Computed values

When amorphous indium gallium zinc oxide (In:Ga:Zn = 1:4:1 in atomic ratio) with interstitial oxygen (at a site where it rests at charge 0 as a peroxide ion, with O bonded to Ga at 1.85 Å, and O bonded to Ga at 1.87 Å, Ga at 2.26 Å) is calculated with HSE06 hybrid DFT (remark: a learned potential made the glass; not checked against measurements, and a related check on crystals missed; one site in one model; includes a lasting rearrangement of the glass), the transition level above valence band (0/-2) is 1.39 eV.